DFT results

- Se vacancy near the interface of h-BN on monolayer WSe2, 1.6 Å into the monolayer WSe2 from interface 1: HSE06+D3(BJ) (remark: one site in one model; includes a wider rearrangement of the stack; this method missed its lab check) ε(0/-1) − E_VBM (monolayer WSe2) 1.26 eV
- W vacancy near the amorphous HfO2/monolayer WSe2 interface, 3.2 Å into the monolayer WSe2 from interface 2, at a site bonded to 6 Se: HISS (remark: one site in one model; the carrier is trapped on other atoms nearby; not converged with the cell's size; a broken-symmetry spin state; the same calculation in HSE06 missed its lab check) ε(-2/-3) − E_VBM (monolayer WSe2) 1.06 eV